Computed values

According to r²SCAN, hexagonal Ca₃InN₃ (P6₃/m) has an electrons per atom (filled shells, In 5s) of 1.0, a band centre from the valence band top (filled shells, In 5s) of -5.90 eV, an electrons per atom (filled shells, In 5p) of 1.5, a band centre from the valence band top (filled shells, In 5p) of -3.84 eV, an electrons per atom (filled shells, N 2p) of 4.6 and a band centre from the valence band top (filled shells, N 2p) of -1.20 eV.